Computed values

GaAs(100)-(2×2), ending in As dimers with one H each, recoil ejection of H from the surface, outermost H coordinated to 1 As of the surface, one run after a 3.245 eV kick straight out along the normal, lateral cell area 1.28 nm², 0 K / r2SCAN molecular dynamics / surface-normal KE of H (t = 2.31 fs): 2.13 eV / surface-normal KE of H (t = 5.51 fs): 0.86 eV / surface-normal KE of H (t = 10.48 fs): 0.37 eV / surface-normal KE of H (t = 17.6 fs): 0.20 eV
Si(111), with one H on each top Si atom, then modified (added H: 1.7 per nm²), recoil ejection of H from the surface, kick along the outward normal to the H atom, which has 1 H-Si bond to the surface and is outermost, 1.15 nm² cell at 0 K, one trajectory after a recoil of 3.591 eV / r2SCAN molecular dynamics / surface-normal KE of H (t = 2.18 fs): 2.47 eV / surface-normal KE of H (t = 5.09 fs): 1.08 eV / surface-normal KE of H (t = 9.58 fs): 0.47 eV / surface-normal KE of H (t = 14.97 fs): 0.26 eV